* gas-phase DI channel e⁻ + InF2I → 2e⁻ + InF2⁺ + I: CCSD(T)//ωB97X-D3(BJ) (remark: not checked against measurements) thermochemical threshold at 0 K 11.60 eV
* gas-phase dissociative electron attachment e⁻ + Te(SiMe3)F → Te(SiMe3) + F⁻: CCSD(T)//ωB97X-D3(BJ) (remark: not checked against measurements) thermochemical threshold at 0 K 0.10 eV
* gas-phase dissociative electron attachment e⁻ + TiF4(NMe3) → TiF3(NMe3)⁻ + F: r²SCAN-D4//ωB97X-D3(BJ) (remark: not checked against measurements; a ground state's spin is unsure) thermochemical threshold at 0 K 5.86 eV
* HfCl(NH2) + Cl⁻ channel of DEA to gaseous HfCl2(NH2): CCSD(T)//ωB97X-D3(BJ) (remark: not checked against measurements; the spin-orbit correction may lower a closed shell slightly too much) thermochemical threshold at 0 K 1.54 eV
* gas-phase dissociative ionization e⁻ + Sn(NEtMe) → Sn⁺ + NEtMe + 2 e⁻: B2GP-PLYP-D3(BJ)//ωB97X-D3(BJ) (remark: not checked against measurements) thermochemical threshold at 0 K 9.64 eV
* gas-phase DI channel e⁻ + GeH2(AsH3) → 2e⁻ + GeH(AsH3)⁺ + H: CCSD(T)//ωB97X-D3(BJ) (remark: not checked against measurements) thermochemical threshold at 0 K 9.69 eV
* electron-impact fragmentation of RuF(CO)3 gas into the anion RuF(CO)2⁻ and the cation CO⁺: B2GP-PLYP-D3(BJ)//ωB97X-D3(BJ) (remark: not checked against measurements) thermochemical threshold at 0 K 12.13 eV
* gas-phase DEA reaction ZrF2(OH)2 + e⁻ → ZrF(OH)2⁻ + F: PBE0-D3(BJ)//ωB97X-D3(BJ) (remark: not checked against measurements) thermochemical threshold at 0 K 6.14 eV
* gas-phase dissociative ionization e⁻ + CoMe → Co + CH3⁺ + 2 e⁻: r²SCAN-D4//ωB97X-D3(BJ) (remark: not checked against measurements; the double hybrid and the other functionals disagree) thermochemical threshold at 0 K 12.51 eV
* MoClBr + Br⁻ channel of DEA to gaseous MoClBr2: B2GP-PLYP-D3(BJ)//ωB97X-D3(BJ) (remark: not checked against measurements) thermochemical threshold at 0 K 0.19 eV
* gas-phase dissociative ionization e⁻ + SiH3(StBu) → SiH2(StBu)⁺ + H + 2 e⁻: PBE0-D3(BJ)//ωB97X-D3(BJ) (remark: not checked against measurements) thermochemical threshold at 0 K 10.30 eV
* the gas-phase dissociative ionization e⁻ + AlF3(PMe3) → AlF3 + PMe3⁺ + 2 e⁻: r²SCAN-D4//ωB97X-D3(BJ) (remark: not checked against measurements) thermochemical threshold at 0 K 9.11 eV
* the gas-phase ion-pair formation e⁻ + BN → N⁺ + B⁻ + e⁻, parent molecule: boron mononitride: B2GP-PLYP-D3(BJ)//ωB97X-D3(BJ) (remark: not checked against measurements) thermochemical threshold at 0 K 18.76 eV
* the gas-phase dissociative electron attachment e⁻ + AlMe3(SMe2) → AlMe3⁻ + Me2S: B2GP-PLYP-D3(BJ)//ωB97X-D3(BJ) (remark: not checked against measurements) thermochemical threshold at 0 K 0.86 eV
* gas-phase dissociative ionization e⁻ + Sr(allyl)2 → Sr(allyl) + allyl⁺ + 2 e⁻: CCSD(T)//ωB97X-D3(BJ) (remark: not checked against measurements) thermochemical threshold at 0 K 10.49 eV
* the gas-phase dissociative ionization e⁻ + As(OH) → As⁺ + OH + 2 e⁻: CCSD(T)//ωB97X-D3(BJ) (remark: not checked against measurements; an atom's spin-orbit lowering may be too small) thermochemical threshold at 0 K 12.92 eV
* gas-phase dissociative ionization e⁻ + MoCp(allyl)(CO)2 → Mo(allyl)(CO)2⁺ + Cp + 2 e⁻: B2GP-PLYP-D3(BJ)//ωB97X-D3(BJ) (remark: not checked against measurements) thermochemical threshold at 0 K 11.90 eV
* gas-phase dissociative ionization e⁻ + PMe2 → PMe⁺ + CH3 + 2 e⁻: CCSD(T)//ωB97X-D3(BJ) (remark: not checked against measurements) thermochemical threshold at 0 K 11.72 eV
* gas-phase dissociative ionization e⁻ + SnCl4(NMe3) → SnCl4 + NMe3⁺ + 2 e⁻: PBE0-D3(BJ)//ωB97X-D3(BJ) (remark: not checked against measurements) thermochemical threshold at 0 K 8.34 eV
* gas-phase dissociative electron attachment e⁻ + GaMe3(NH3) → GaMe2(NH3) + CH3⁻: CCSD(T)//ωB97X-D3(BJ) (remark: not checked against measurements) thermochemical threshold at 0 K 3.32 eV
* gas-phase dissociative ionization e⁻ + SiI(NMe2) → Si(NMe2) + I⁺ + 2 e⁻: PBE0-D3(BJ)//ωB97X-D3(BJ) (remark: not checked against measurements) thermochemical threshold at 0 K 13.40 eV
* gas-phase dissociative ionization e⁻ + BH2(SiMe3) → BH2 + SiMe3⁺ + 2 e⁻: ωB97M-V//ωB97X-D3(BJ) (remark: not checked against measurements) thermochemical threshold at 0 K 9.84 eV
* gas-phase DEA reaction SO2Cl + e⁻ → SOCl⁻ + O: PBE0-D3(BJ)//ωB97X-D3(BJ) (remark: not checked against measurements; a ground state's spin is unsure) thermochemical threshold at 0 K 1.89 eV
* gas-phase ion-pair process e⁻ + Ir(O2CH)2 → Ir(O2CH)⁺ + O2CH⁻ + e⁻: CCSD(T)//ωB97X-D3(BJ) (remark: not checked against measurements) thermochemical threshold at 0 K 9.71 eV